First-principles data

Compound  Symmetry  System  Theory  Remark  Highest Γ-point phonon frequency [cm-1]
BiSc2F9  Cmmm  in the YSc2F9 lattice  PBEsol  without LO-TO splitting  648